| Compound | Symmetry | Case | Functional | Remark | Result |
|---|---|---|---|---|---|
| BeSnSb2 | I-42d, no. 122 | - | r²SCAN+rVV10 and r²SCAN | signs depend on the cell's orientation | piezoelectric stress coefficient (e14) -0.01 C/m²; piezoelectric stress coefficient (e36) -0.02 C/m² |
| Sr(H2PO2)2 (strontium hypophosphite) | C2/c, no. 15 | free carriers (electrons) | r²SCAN+SOC | - | highest power factor over relaxation time (300 K) 11 ×10¹⁰ W/(m K² s); highest power factor over relaxation time (600 K) 24 ×10¹⁰ W/(m K² s); highest power factor over relaxation time (900 K) 29 ×10¹⁰ W/(m K² s) |
| SrAu2SnS4 | I222 | holes | r²SCAN+SOC | The undoped crystal's own electrons and holes change the coefficient by 10 μV/K or more up to 10¹⁸ per cm³ at 900 K, and the second set's often at heavier doping and lower temperature too. Those values hang on the gap, and on giving electrons and holes the same relaxation time. r2SCAN usually makes a gap too narrow. HSE06 gives these bands a gap of 1.50 eV | Seebeck coefficient at 300 K (doping 1e+18 per cm³) 454 μV/K; Seebeck coefficient at 300 K (doping 1e+19 per cm³) 259 μV/K; Seebeck coefficient at 300 K (doping 1e+20 per cm³) 94 μV/K; Seebeck coefficient at 300 K (doping 1e+21 per cm³) 19 μV/K |
| TaNbC2 | P4/mmm, no. 123 | - | DFT (r2SCAN) | - | superconducting gap 2.3 meV; gap spread 28 %; London penetration depth 35 nm; coherence length 42 nm; Sommerfeld coefficient with phonon enhancement 6.1 mJ/(K² mol of formula units); states of both spins at Fermi level 0.33 per eV per atom |
| HfNiAu | I4mm, no. 107 | - | PBEsol+SOC | - | superconducting temperature at other mu star (0.10) 0.00 K; superconducting temperature at other mu star (0.16) 0.00 K |
| Sr2Mn3O8 | C2/m, no. 12 | absolute temperature 600 K | r²SCAN+U | - | cubic forces at classical thermal displacements percent of harmonic 20; four phonon percent of heat carrying phonons scattering 5; tunnelling percent of conductivity 8 |
| cubic hafnium pyrophosphate | Pa-3, no. 205 | free carriers (electrons) | HSE06+SOC | - | Seebeck coefficient at 900 K (doping 1e+18 per cm³) -719 μV/K; Seebeck coefficient at 900 K (doping 1e+19 per cm³) -521 μV/K; Seebeck coefficient at 900 K (doping 1e+20 per cm³) -324 μV/K; Seebeck coefficient at 900 K (doping 1e+21 per cm³) -133 μV/K |
| Dy2O2(CN2) | P-3m1 | electrons | r²SCAN+SOC | - | highest power factor over relaxation time (300 K) 7.0 ×10¹⁰ W/(m K² s); highest power factor over relaxation time (600 K) 21 ×10¹⁰ W/(m K² s); highest power factor over relaxation time (900 K) 35 ×10¹⁰ W/(m K² s) |
| Heusler YAu2In | Fm-3m | - | DFT (r2SCAN) | - | phonon energy below which half of the resistivity at 77 K lies 4.6 meV |
| La2YB10O19 | C2 | - | DFT (PBEsol) | - | largest longitudinal e 0.37 C/m²; largest longitudinal d 2.2 pC/N; largest shear d 4.9 pC/N; size of hydrostatic d 1.2 pC/N; largest longitudinal g 26.4 mV m/N; largest thickness coupling k2 0.7 % |
| Ni3Sn4 | C2/m, no. 12 | - | DFT (r2SCAN) | - | phonon energy below which half of the resistivity at 77 K lies 14 meV |
| ordered GeTe0.875Se0.125 | R3m, no. 160 | - | r²SCAN+SOC | The undoped crystal's own electrons and holes change the coefficient by 10 μV/K or more up to 10¹⁸ per cm³ at 600 K and up to 10¹⁹ at 900 K, and the second set's often at heavier doping and lower temperature too. Those values hang on the gap, and on giving electrons and holes the same relaxation time. r2SCAN usually makes a gap too narrow. HSE06 gives these bands a gap of 0.52 eV | undoped conductivity over relaxation time (300 K) 0.0022 ×10¹⁸ per Ω m s; undoped conductivity over relaxation time (600 K) 0.20 ×10¹⁸ per Ω m s; undoped conductivity over relaxation time (900 K) 1.3 ×10¹⁸ per Ω m s |